Computed values

Task: estimate the r²SCAN+rVV10 result for a single Bi adatom on clean InAs(110).
Answer: shortest adatom–As bond length at the global-minimum site 2.83 Å, elevation above the unadsorbed surface's outermost atom at the energetically lowest site 1.02 Å, q_Bader at the most stable adsorption site 0.06 e and absolute value of the Hirshfeld-projected spin moment on the adatom, most stable site 0.63 Bohr magnetons

Task: estimate the LAK on r²SCAN geometries result for an O atom (bonded to 3 Ga at 1.86 to 1.96 Å) in amorphous Ga-Zn oxide (Ga:Zn = 2:1) (defect-free, quenched sample 4) (remark: such values missed their lab check; a learned potential made the glass).
Answer: C_Q (e²qQ/h) of ¹⁷O 4.89 MHz

Q: What does HISS give for an O vacancy near the interface of amorphous Al2O3 on monolayer WSe2 (4.9 Å into the amorphous Al2O3 from interface 2, at a site bonded to 3 Al) (remark: one site in one model; not converged with the cell's size; a lower structure may be missing; the same calculation in HSE06 missed its lab check)?
A: The trap energy above the valence band of 1L WSe2, +2/0 transition is 1.51 eV.

Q: What does PBEsol on HSE06 geometries give for a Ta–Ba defect pair (TaHf–BaHf) in monoclinic HfO2 (P21/c, no. 14) (charge 0, spin 1/2, about C1 symmetry, nucleus: Ba with 8 O at 2.41 to 3.28 Å, part of the defect, 4.42 Å from the atom with the most spin) (remark: this charge is never the stable one; the isotropic part lacks core polarization)?
A: The isotropic ¹³⁷Ba hyperfine coupling a is 77.9 MHz and the anisotropic ¹³⁷Ba hyperfine parameter b (A∥ = a + 2b) is 33.5 MHz.

Task: estimate the r²SCAN with semicore states result for an In atom (bonded to 5 O at 2.07 to 2.27 Å) in non-crystalline In–Ga–Zn oxide with [In]:[Ga]:[Zn] = 10:1:1 (undefected host, quenched structure no. 6) (remark: such values missed their lab check, which had only other elements; a learned potential made the glass; the sign means little, as η is near 1).
Answer: ¹¹⁵In NMR quadrupolar coupling parameter C_Q -94 MHz

Task: estimate the r²SCAN molecular dynamics result for one impact of a neutral 50 eV Ar atom on Si(100)-(2×1), with one F on each dimer atom (incident along the normal, aimed at a point 0.1 Å from the highest Si atom, on a line that passes 0.59 Å from F 1.5 Å above the top and 0.10 Å from Si at the top, slab at 0 K) (remark: not checked against measurements; one trajectory, not a mean).
Answer: number of unrestored bonds in the slab between the remaining atoms, after relaxing 1 and count of newly formed bonds among the remaining slab atoms after relaxation 1

Q: What does LAK on r²SCAN geometries give for an O atom (bonded to 2 In and 1 Ga at 1.83 to 2.17 Å) in a-In-Ga-O (cation ratio In:Ga = 3:1) (undefected host, quenched structure no. 6) (remark: such values missed their lab check; a learned potential made the glass)?
A: The C_Q (e²qQ/h) of ¹⁷O is 4.64 MHz.

Task: estimate the ωB97M-V/C-PCM//B3LYP-D4 result for NH3-mediated Ti–O bond scission in the TiO2 model cluster Ti(OH)3-OTi(OH)3 in water (with 3 extra explicit water molecules and 1 M etchant, route where the new group first attaches to the metal) (remark: this method missed its lab check; includes the metal's uptake of water; the metal may hold too few waters; forms with a further bridge, which can be much lower, were left out).
Answer: G(intermediate) − G(separated reactants) at 25 °C (bond intact, new non-aqua ligand on the metal) -1.8 kJ/mol, G(TS2) − G(separated reactants) for the Ti–O bond-breaking step at 25 °C 28.6 kJ/mol and ΔG(separated reactants → product complex) at 25 °C 27.9 kJ/mol

Task: estimate the rev-vdW-DF2 result for the band of the bend of OH bonded to Ta (the 3rd highest in wavenumber of 3 such; one mode per cell) on amorphous Ta2O5 with a surface OH density of 4.7 nm⁻² (1.3 nm² surface cell) (remark: not checked against measurements; one small patch, and a learned potential made the glass; less sure, as it couples to atoms that were held).
Answer: infrared intensity per cell for polarization perpendicular to the surface 50 km/mol

Task: estimate the HSE06 result for an O vacancy near the interface of amorphous La2O3 on amorphous SiO2 (4.6 Å into the amorphous SiO2 from interface 2, at a site bonded to 2 Si) (remark: one site in one model; the defect moves or rebonds away from this site).
Answer: net spin magnetic moment in charge state +2 0.00 Bohr magnetons and shortest Si-Si distance across the vacancy in charge state +2 3.17 Å

Q: What does r²SCAN-D4//ωB97X-D3(BJ) give for the gas-phase dissociative ionization e⁻ + Mg(OH)(Me-amd) → Mg(Me-amd)⁺ + OH + 2 e⁻ (Me-amd: N,N'-dimethylacetamidinato) (remark: not checked against measurements)?
A: The 0 K thermochemical threshold energy is 10.59 eV.

Q: What does r2SCAN give for substitutional K on the Ta site in amorphous TaB2 (averaged over sites) (remark: not checked against measurements; a learned potential made the glass; some hops differ from the host atom's; only 2 sites gave a value; sites were chosen for an easy hop of the host's atom)?
A: The vacancy binding energy, Eb, with a neighbouring Ta vacancy (positive if attractive) is 0.40 eV and the relative activation energy for vacancy hopping vs Ta (barrier difference less binding) is -1.67 eV.

Q: What does DD-PBE0 on HSE06 geometries give for Al on Si's site next to interstitial Na in alpha-quartz SiO2 (P3221) (charge -1, spin 1/2, about C1 symmetry, nucleus: O with 2 Si at 1.60 to 1.61 Å, 3.83 Å from the atom with the most spin) (remark: this charge is never the stable one)?
A: The isotropic ¹⁷O hyperfine constant A_iso is -11.2 MHz, the A_dip(¹⁷O) (A∥ = A_iso + 2A_dip) is -0.97 MHz, the nuclear quadrupole coupling constant of ¹⁷O is -5.47 MHz and the site spin magnetisation (Voronoi-cell integration) is 0.028 electrons.

Q: What does HSE06 on r²SCAN geometries give for an O atom (bonded to 1 Ga and 2 Zn; 3.11 Å from the defect) at interstitial H (charge -1; as H on metal; nearest metals Zn at 1.7 Å, Zn at 1.8 Å, Zn at 1.9 Å, Zn at 2.6 Å and Zn at 3.3 Å) in a-Ga-Zn-O (cation ratio Ga:Zn = 1:2) (remark: such values missed their lab check; a learned potential made the glass; usually not the lowest form at this charge)?
A: The C_Q (e²qQ/h) of ¹⁷O is -5.11 MHz.

Task: estimate the r²SCAN + harmonic transition-state theory result for P_i migration in cubic CoAl (Pm-3m, no. 221) (remark: not checked against measurements; run without spin, though r2SCAN would give the crystal moments; the small cell strains the interstitial, raising its energy; the small cell strains the saddle, raising its energy; most of the impurity would be trapped at vacancies, so a measured diffusivity would be lower).
Answer: common logarithm of the diffusion constant in m² s⁻¹ at 100 °C -9.8, common logarithm of the diffusion constant in m² s⁻¹ at 400 °C -8.7, common logarithm of the diffusion constant in m² s⁻¹ at 800 °C -8.2, Arrhenius activation energy Ea of diffusion at 400 °C 0.17 eV and base-10 logarithm of the Arrhenius prefactor for diffusion in m²/s at 400 °C -7.4

Q: What does rev-vdW-DF2 give for Ti(N(CH3)2)3Cp adsorbed on Si-terminated C54-TiSi2(111) precovered with 17.6 Ti per nm² (1.82 nm² cell)?
A: The longest C-H bond length in the adsorbate is 1.17 Å, the longest Ti-C bond length in the adsorbate is 2.59 Å and the longest intra-adsorbate C-C bond length is 1.53 Å.

Q: What does HSE06-D3(BJ) on r²SCAN+rVV10 geometries give for one S atom on a suspended h-BN monolayer with a N-centred tetravacancy (the N and its three nearest neighbours removed) (at the top of the permeation barrier) (remark: bonds of the sheet break open; the top is no saddle, but the path's highest minimum)?
A: The net magnetic moment is 0.00 Bohr magnetons, the largest counter-aligned local moment, magnitude within its PAW sphere is 0.56 Bohr magnetons, the magnitude of the largest atomic moment in its PAW sphere is 0.57 Bohr magnetons and the calculated band gap at Γ for a periodic sheet of 68 atoms is 1.45 eV.

Q: What does HSE06 on r²SCAN geometries give for substitutional C on the Al site at a mixed-type threading dislocation with b = a + c in hexagonal AlN (P63mc, no. 186) (b = 1/3⟨11-23⟩, line direction [0001], slip plane (1-100), lowest-energy core found, one defect every 10.0 Å along the line) (remark: not checked against measurements)?
A: The most stable charge state at the dislocation core with the Fermi level at mid-gap is 1 e, the lowest-formation-energy charge state in the bulk crystal, EF at midgap is 1 e, the core-site defect level (+1/-1) above bulk Ev is 3.60 eV, the +1/0 charge-state transition energy in the bulk crystal, away from the dislocation, referenced to the bulk valence band edge is 3.95 eV and the 0/-1 charge-state transition energy in the bulk crystal, away from the dislocation, referenced to the bulk valence band edge is 3.99 eV.

Q: What does r2SCAN give for tantalum-doped P6₃mc ZnO with 1.39% substitution on the zinc sublattice (5.9×10²⁰ dopant atoms/cm³) (neutral impurities periodically arranged on sites of 3m symmetry, undoped crystal's r2SCAN cell dimensions, no spin-orbit interaction) (remark: the same calculation in HSE06 missed its lab check; another form is close in energy, and other methods may prefer it)?
A: The c-axis electron conductivity mass of the pristine host under equivalent rigid-band n-type doping is 0.385 m₀ and the conductivity effective mass perpendicular to c (pristine host, rigid-band model, same electron density) is 0.401 m₀.

Q: What does r²SCAN+rVV10 give for the reaction 1/2 Cl2(g) → Cl(surface) on Cl-covered GaN(10-10) at a coverage of 2.0 Cl atoms/nm², starting from the clean surface (0.99 nm² supercell) (remark: not checked against measurements)?
A: The integral reaction energy at this coverage, averaged from zero coverage is -1.75 eV.

Task: estimate the r²SCAN+rVV10 result for Ti_5 cluster adsorbed on Ag(111) (unreacted adsorbed state) (remark: this method missed its lab check).
Answer: heaped or upright minus flat-lying energy difference -0.32 eV

Task: estimate the r2SCAN result for Al at the coincidence interface of Rh(111) with O-terminated α-quartz SiO2(0001) (one solute atom per 0.81 nm², matched at 13:4 surface cells, rotated by 13.9°, SiO2 strained by -1.5% and -1.5%) (remark: this method missed its lab check; an idealized interface, with no sites tried inside the SiO2; may depend strongly on the coverage; the host has moments that may be an artifact; the fracture surfaces are metastable; the bare oxygen-rich face may have a lower form).
Answer: effect of solute on work of separation, per solute atom, Rice-Wang (positive = cohesion-enhancing, negative = embrittling), Rh-side fracture surface carrying the solute 2.10 eV and change in the Griffith work of interfacial separation due to the solute (solute on the Rh fracture surface) 0.41 J m-2

Task: estimate the harmonic transition-state theory on rev-vdW-DF2 result for the reaction Al(MeCp)* → Al* + (MeCp)* on Al-terminated D023-ZrAl3(110) (remark: this method missed its lab check on barriers; DFT didn't follow the whole path).
Answer: base-10 logarithm of the forward reaction rate constant in s⁻¹ at 200 °C 6.2, base-10 logarithm of the forward reaction rate constant in s⁻¹ at 300 °C 7.3, base-10 logarithm of the forward reaction rate constant in s⁻¹ at 400 °C 8.1, lg(k_rev/s⁻¹) at 300 °C, site-normalised, unit coverages 6.6 and log10 of the reactive uptake coefficient per gas-surface collision at T = 300 °C 0.0

Q: What does r²SCAN+rVV10 give for one N atom on free-standing monolayer h-BN with a four-atom hole (one N and its three neighbours) (remark: not checked against measurements; roughly relaxed, and needn't be a minimum or a saddle)?
A: The total energy referenced to the isolated atom, held at the widest channel's constriction is 0.53 eV.